Calculations on orthorhombic Sc₃Cu₂AuSi₃ (Amm2, no. 38) with LDA (remark: doubtful: it includes the strain energy of another functional's geometry) yield a ScCuSi–ScAuSi mixing energy (P31m endmembers as reference) of -5.413 meV/atom.